DFT (r2SCAN) gives a (001)-oriented Ga3NiYNa surface in I-4m2 (spin polarisation off) an E_surf of 0.2 J/m2.
DFT (r2SCAN) predicts that the (001) face of strontium lutetium oxide (SrLu2O4) in Cmcm has an E_surf of 1.2 J/m2.
r2SCAN+rVV10 predicts that the (111) surface of BaSnS3 in Pnma has an E_surf of 0.6 J/m2.
r2SCAN+rVV10 predicts that a (121)-oriented HgAgZr4Hf2 surface in Pmmm has an E_surf of 2.0 J/m2.
DFT (r2SCAN) gives a (100)-oriented Al2SbO5F surface in Pnma an E_surf of 1.3 J/m2.
DFT (r2SCAN) gives the (30-31) surface of Fe3GaSi2 in P6/mmm an E_surf of 2.0 J/m2.
r2SCAN+rVV10 predicts that a (210)-oriented PtMgTe surface in F-43m has an E_surf of 0.9 J/m2.
r2SCAN+rVV10 gives a (211)-oriented Th3Ba2Na3F18 surface in Im-3m (remark: may be polar) an E_surf of 0.7 J/m2.
DFT (r2SCAN) predicts that a (01-12)-oriented C49O surface in R3m (remark: may be polar) has an E_surf of 3.7 J/m2.
DFT (r2SCAN) gives a (111)-oriented Nowotny–Juza lithium zinc nitride surface (remark: may be polar) an E_surf of 1.1 J/m2.
r2SCAN+rVV10 gives a (112)-oriented In23MnAs8Se23Br surface in Cm (remark: perhaps lowered by a distortion) an E_surf of 0.7 J/m2.
DFT (r2SCAN) predicts that a (331)-oriented half-Heusler SnAuMn surface has an E_surf of 1.0 J/m2.
r2SCAN+rVV10 gives a (010)-oriented SnZrNa2S4 surface in P2/c an E_surf of 0.4 J/m2.
r2SCAN+rVV10 predicts that a (0001)-oriented Hf3InS6 surface in R-3m has an E_surf of 0.2 J/m2.
DFT (r2SCAN) gives a (431)-oriented GaFe9 surface in P4/m an E_surf of 2.5 J/m2.
DFT (r2SCAN) predicts that a (20-1)-oriented Sr2Si3O8 surface in P2_1 has an E_surf of 0.9 J/m2.
DFT (r2SCAN) gives the (001) surface of ScHf3C4 in P2/m an E_surf of 1.6 J/m2.
DFT (r2SCAN) gives a (111)-oriented Ni23Y6 surface in Fm-3m an E_surf of 1.9 J/m2.
r2SCAN+rVV10 predicts that a (111)-oriented CaMo2SiO12P2 surface in C2/c has an E_surf of 1.0 J/m2.
DFT (r2SCAN) gives a (001)-oriented Pa2N3Te surface in P4/nmm an E_surf of 0.0 J/m2.
DFT (r2SCAN) predicts that the (0001) surface of ZnMoN2 in P63mc has an E_surf of 2.2 J/m2.
DFT (r2SCAN) predicts that a (010)-oriented RhLuO3 perovskite surface (remark: may be polar) has an E_surf of 2.1 J/m2.
DFT (r2SCAN) predicts that a (21-31)-oriented Ca4Ba3H12BrCl surface in P-6 has an E_surf of 0.5 J/m2.
DFT (r2SCAN) predicts that a (001)-oriented Ta9RbC9 surface in P4/mmm has an E_surf of 0.6 J/m2.